With HSE06 hybrid DFT, we obtain for Au4NBr (P-43m) a calculated E_g (direct) of 1.853 eV.
With r2SCAN+D3(BJ), we obtain for AsCl6K2Na (Fm-3m) a calculated E_g (direct) of 3.573 eV.
Calculations on Lu2TaNbO8 (P2) (-2.4% biaxial strain in the (010) plane) with DFT (PBE) yield a calculated E_g (direct) of 3.904 eV.
Calculations on BeCdClN (P3m1) (under an applied pressure of 5 GPa) with PW91 yield a calculated E_g (direct) of 0.534 eV.
Calculations on LaTaO4 (P-4m2) (at 4.5 GPa) with DFT (PBEsol) yield a calculated E_g (direct) of 2.374 eV.
Calculations on a 2D sheet of AgBiCl4 (lattice fixed to that of NaBiCl4) with LDA+SOC yield a calculated E_g (direct) of 1.174 eV.
With revPBE, we obtain for Mg3ZnO4 (Cmmm) a calculated E_g (direct) of 3.519 eV.
With DFT (PBEsol), we obtain for Y2InGaO6 (R3) (at 8 GPa) a calculated E_g (direct) of 3.195 eV.
With HSE06@PBE, we obtain for AlGa2Sb3 (Imm2) (-1% [100] uniaxial strain) (remark: doubtful: the k-mesh, or the interpolation on it, may be too coarse) a calculated E_g (direct) of 1.201 eV.
With r2SCAN+rVV10, we obtain for 1T-SSeSn (under an applied pressure of 4 GPa) a calculated E_g (direct) of 1.450 eV.
Calculations on HfSe4Ti (Pc) with HSE06 hybrid DFT yield a calculated E_g (direct) of 1.096 eV.
Measurements on unstrained Al2O5Si (andalusite, Pnnm) find a band gap of 9.2 eV (300 K, normal-incidence specular reflectance). With HSE06@PBE, we obtain for Al2O5Si (Pnnm) (ε = +4.5% along [001], all other strain components zero) a calculated E_g (direct) of 6.406 eV.
Calculations on ScInGa2O6 (R3) with BLYP yield a calculated E_g (direct) of 2.792 eV.
Calculations on SrCaHfZrO6 (F-43m) (at 3 GPa) with DFT (PBEsol) yield a calculated E_g (direct) of 3.478 eV.
Calculations on Al2LaO6Y (R32) ((0001) plane strained biaxially by +0.8%) with HSE06@PBE yield a calculated E_g (direct) of 6.751 eV.
Calculations on Al3As2Sb (P3m1) with DFT-LDA yield a calculated E_g (direct) of 0.846 eV.